Calculations on the removal of one surface atom as GeCl2(g) on initially clean Ge(100)-p(2×2) with buckled dimers after adsorption of 12.5 Cl atoms per nm² (surface unit cell of 1.28 nm²) with HSE06//r2SCAN+rVV10 (remark: not checked against measurements; a rebuilt layer, which a real surface needn't reach; an upper bound) yield a lowest-energy removal cost among the sites examined, any ligands taken off the surface of 1.30 eV.
Calculations on the gas-phase dissociative electron attachment e⁻ + NbOBr → NbO + Br⁻ with B2GP-PLYP-D3(BJ)//ωB97X-D3(BJ) (remark: not checked against measurements) yield a thermochemical onset at 0 K of 0.69 eV.
With r2SCAN-D4//PBE0-D3(BJ), we obtain for the gas-phase reaction Ni(PF3)3 → Ni(PF3)2 + PF3 (remark: this method missed its lab check) a bond dissociation enthalpy at 298 K of 168.8 kJ/mol.
Calculations on the gas-phase dissociation SiBr2I → SiBr2 + I with ωB97M-V//ωB97X-D3(BJ) (remark: not checked against measurements) yield a bond cleavage energy at 0 K of 1.24 eV.
Calculations on oxygen vacancy (V_O) in amorphous indium gallium zinc oxide with In:Ga:Zn = 1:1:2 (162-atom cell, configuration 7) with DFT-r2SCAN (remark: a learned potential made the glass; not checked against measurements) yield an arithmetic mean of the locally relaxed energies at all O sites, relative to the lowest-energy form found, at charge +2 of 1.84 eV and a σE over all O sites (q = +2, each only locally relaxed) of 0.72 eV.
With a mean-field microkinetic model on rev-vdW-DF2 (worse than guessing on published processes), we obtain for thermal ALD of NbSi2 on Si-terminated NbSi2(10-12) from NbH3Cp2, then SiH4, then H2 (doses: 10 Pa for 2 s then 100 Pa for 10 s then 100 Pa for 10 s, with 5 s purges) (remark: this model missed its lab check; the model has no sink for the precursor's carbon, so any that stays limits growth; saturation is unsure, as dense layers rebuild the surface; no growth of NbSi2, with solid SiC favoured; that may be false, as this functional puts deposition too far uphill) a net number of Nb atoms deposited per unit area per cycle at 400 °C of 0.00 atoms/nm² and a net number of Si atoms deposited per unit area per cycle at 400 °C of 0.00 atoms/nm².
With ωB97M-V//ωB97X-D3(BJ), we obtain for gaseous WBr5⁺ (cation of: tungsten pentabromide) a ground-state 2S + 1 value of 1.
Calculations on an N atom (bonded to 3 C, and to Al of the surface) of intact adsorbed NMe3 on clean NiAl(110) (1.08 nm⁻² coverage) with PBEsol ΔSCF on r2SCAN+rVV10 geometries (remark: not checked against measurements; the hole is probably overscreened in this small cell) yield a core-level N 1s binding-energy shift (relative to N bonded to 3 C in gaseous NMe3, after adding the adsorbate-free surface's work function) of 0.46 eV.
Calculations on Ba-substituted polar orthorhombic Hf0.5Zr0.5O2 with Ba on 6.25% of cation sites and 3.12% of the O sites vacant to compensate it (0 GPa, Hf15Zr15Ba2O62 quasirandom supercell, single configuration) with DFT-PBEsol (remark: not checked against measurements) yield an a-axis lattice constant of 5.286 angstrom, a lattice constant b of 5.033 angstrom and a cell length c of 5.115 angstrom.
With r2SCAN + a Boltzmann size-effect model, we obtain for B19 AuCd (#51) ((010) single crystal, transport along [100], fully diffuse surface scattering (p = 0)) (remark: not checked against measurements; its bulk resistivity comes from a calculation that missed its lab check) a line resistivity at 295 K (5 nm CD, aspect ratio 1) of 26.0 micro-ohm cm, a line resistivity at 295 K (10 nm CD, aspect ratio 1) of 16.1 micro-ohm cm and a line resistivity at 295 K (20 nm CD, aspect ratio 1) of 11.2 micro-ohm cm.
Calculations on the gas-phase reaction SnH2(OMe2) → SnH2 + Me2O with CCSD(T)//PBE0-D3(BJ) (remark: not checked against measurements) yield a bond dissociation enthalpy at 298 K of 64.2 kJ/mol.
With optB88-vdW//rev-vdW-DF2, we obtain for the elementary step cyclo-C6* → open-chain C6* over Ir(111) (chain-C6: a chain of bare carbon atoms, ring-C6: a ring of bare carbon atoms) (remark: the same calculation in rev-vdW-DF2 missed its lab check) a barrier height from the adsorbed reactant to the transition state of 1.42 eV.
Calculations on gaseous CoF(CO)3 (name: tricarbonylfluorocobalt) with PBE0-D3(BJ)//ωB97X-D3(BJ) (remark: a ground state's spin is unsure) yield a singlet–triplet electronic energy gap (ES − ET) of 0.50 eV.
Calculations on one Kr atom in amorphous C96H54 (a-C:H, [H] = 36 at.%) with transition-state theory on r2SCAN on r2SCAN+rVV10 geometries (remark: not checked against measurements; the glass is a bond-switching model; uncertain by an order of magnitude or more; a real film may be far more permeable) yield a log₁₀[P/(mol m⁻¹ s⁻¹ Pa⁻¹)] for the dilute gas at 25 °C, 5-cell median of -68.0, a log₁₀[P/(mol m⁻¹ s⁻¹ Pa⁻¹)] for the dilute gas at 200 °C, 5-cell median of -48.1 and a log₁₀[P/(mol m⁻¹ s⁻¹ Pa⁻¹)] for the dilute gas at 400 °C, 5-cell median of -38.0.
Calculations on cyclo-C(CH2CH3)CH2CHCHCHCH adsorbed on Mo(110) with r2SCAN+rVV10//rev-vdW-DF2 (remark: the same calculation in rev-vdW-DF2 missed its lab check) yield an E_f (vs. CH4(g), H2(g)) of 5.81 eV.
With DFT-r2SCAN, we obtain for a Zn atom (bonded to 4 O and 1 H; to 4 O without the defect; 2.01 Å from the defect) at interstitial H (charge -1; as H on metal; nearest metals Zn at 1.7 Å, Zn at 2.0 Å, Zn at 2.2 Å, Zn at 3.0 Å and Ga at 3.2 Å) in amorphous Ga-Zn oxide (Ga:Zn = 1:5) (remark: not checked against measurements; a learned potential made the glass; usually not the lowest form at this charge; without the cell's charged background, about 0.2 eV higher per unit of positive charge; with the core hole its sign may differ) an initial-state Zn 1s core-level shift (CLS) from the mean Zn binding energy in the defect-free film of -0.35 eV and an initial-state contribution to the Zn 1s binding energy shift, referenced to the same atom with no defect present of -0.09 eV.
Calculations on an In atom (bonded to 6 O at 2.08 to 2.37 Å) in amorphous phase of In-Ga-Zn-O with 2:1:2 cation stoichiometry (pristine structure from quench run 3) with DFT-r2SCAN (remark: such values missed their lab check, which had only other elements; a learned potential made the glass; the sign means little, as η is near 1) yield a ¹¹⁵In C_Q of 288 MHz and an asymmetry parameter η of the electric field gradient tensor of 0.90.
Calculations on Nb in place of Ta at the 180° domain wall on (11-20) in R3c LiTaO3 (the Y wall, charge 0, defect at (0, 0, 0) of the non-polar parent's rhombohedral cell, one defect per 81 Å² of wall) with r2SCAN+rVV10 yield a shortest bond length of Nb at its most favourable position at the domain wall of 1.89 angstrom, a Bader partial charge of the niobium atom at its most favorable site at the domain wall of 2.90 e, a shortest bond length of Nb in the energetically favored domain of 1.90 angstrom and a Bader charge on Nb in the energetically favoured domain of 2.90 e.
Calculations on a surface Ni atom (bonded to 4 Si, and to Se of the adsorbate; 0.1 Å above the adsorbate-free surface's top heavy atom) beside reacted H2Se (split into Se (on Ni and Si) and 2 × H (on Si)) on pristine (010) facet of Pnma NiSi (smallest lattice constant b) (0.89 nm⁻² coverage) with r2SCAN ΔSCF on r2SCAN+rVV10 geometries (remark: its lab check passed, but had no case like this; the thin slab distorts; the surface is metastable, as it has a lower form; other products may be lower) yield a nickel 2p3/2 core-electron binding energy shift (ΔCEBE) from the same level in the substrate of -0.74 eV, a Ni 2p3/2 initial-state shift vs. the substrate line of -0.68 eV and a ΔBE_final(Ni 2p3/2) vs. substrate peak of -0.06 eV.
With PBEsol on HSE06 geometries, we obtain for a nearest-neighbor Zr_Si–V_O pair in alpha-quartz silicon(IV) oxide (#154) (charge +1, spin 1/2, about C1 symmetry, nucleus: Si with 3 O at 1.58 to 1.59 Å, with the most spin) (remark: this charge is never the stable one; the isotropic part lacks core polarization) an isotropic HFCC of ²⁹Si of -379 MHz and a ²⁹Si dipolar hyperfine coupling T (A∥ = a_iso + 2T) of -28.6 MHz.
With rev-vdW-DF2, we obtain for the SiCl overlayer on tetragonal MoSi2(110) (mixed Mo/Si termination) (1.25 nm² surface supercell) (remark: at best metastable in rev-vdW-DF2) a work function Φ at 8.8 nm⁻² of 5.48 eV and an adsorbate Bader charge, averaged over the adlayer, at 8.8 adsorbates/nm² of -0.06 e.
Calculations on interstitial N2 in a-InGaZnO with In:Ga:Zn = 3:1:2 (site next to a void, relaxing at q = 0 to an N2 molecule with one N–In bond of 2.56 Å and no metal bond on the other N, Fermi level at the CBM, referenced to gas-phase N2) with HSE06 (relaxed in HSE06) (remark: a learned potential made the glass; not checked against measurements; without dispersion; one site in one model) yield an E_form, charge state 0 of 1.49 eV.
With ωB97M-V//ωB97X-D3(BJ), we obtain for gas-phase TiF(OH)2 fragmentation yielding TiF(OH) and OH (remark: not checked against measurements) a bond cleavage energy at 0 K of 5.11 eV.
Calculations on HCHO adsorbed on Si-terminated C49-TiSi2(021) (axes a < c < b) with rev-vdW-DF2 (remark: this method missed its lab check on binding energies; the surface itself rearranges) yield an adsorption free energy in the harmonic approximation at 200 °C and 10 Pa of -0.56 eV, an adsorption free energy in the harmonic approximation at 300 °C and 10 Pa of -0.29 eV and an adsorption free energy in the harmonic approximation at 400 °C and 10 Pa of -0.03 eV.